{"formula": "alpha-GaGeTe", "xc": "the study of doping limits (r2SCAN+rVV10, against HSE06's band edges)", "n-type doping limit (E_CBM − E_F) [eV]": 0.03, "p-type pinning energy relative to the VBM [eV]": -0.91}
{"formula": "orthorhombic Ti₂GeO₆", "sg": "Ibam, No. 72", "xc": "the study of doping limits (r2SCAN, against HSE06's band edges)", "n-type doping limit (E_CBM − E_F) [eV]": 0.95}